With r2SCAN+rVV10, we obtain for tricarbonyl(1,3-cyclohexadiene)ruthenium adsorbed on bare θ-TaN(0001), ending in Ta (coverage 1.12 per nm², intact) (remark: the surface is metastable, as it has a lower form) a shortest bond from adsorbate Ru to surface Ta of 2.76 Å, a shortest bond from adsorbate C to surface Ta of 2.16 Å, a shortest bond from adsorbate O to surface Ta of 2.14 Å, a largest change in C-O bond length on adsorption of 0.288 Å, a largest change in Ru-C bond length on adsorption of 0.158 Å and a largest change in C-C bond length on adsorption of -0.011 Å.